First-principles data

Q: What does r2SCAN give for Sc2NbPd9 (P4/mmm)?
A: The wavelength (dip in reflectance) is 530 nm and the reflectance (dip in reflectance) is 57 %.

Q: What does r²SCAN+rVV10 give for tetragonal CsKNa2Se2 (P4mm, tetragonal)?
A: The electrons per atom (filled shells, Cs 5p) is 5.9, the band centre from the valence band top (filled shells, Cs 5p) is -8.02 eV, the electrons per atom (filled shells, K 3p) is 6.0, the band centre from the valence band top (filled shells, K 3p) is -13.96 eV, the electrons per atom (filled shells, Se 4p) is 5.4 and the band centre from the valence band top (filled shells, Se 4p) is -0.65 eV.

Q: What does r²SCAN+U give for Cs2ZnCoO4 (Fddd)?
A: The electron effective mass is 26.00 m_e.

Task: estimate the r2SCAN result for tetragonal PdCuZn2 (P4/mmm, tetragonal).
Answer: wavelength (dip in reflectance) 440 nm and reflectance (dip in reflectance) 37 %